Simulation summary

[DFT-r2SCAN] SiSn (space group P6₃mc, hexagonal): cell volume per atom = 27.2 A^3/atom
[DFT-PBEsol] ISbW (space group P-6m2, hexagonal): density of states at the Fermi energy = 0.872 states/eV per atom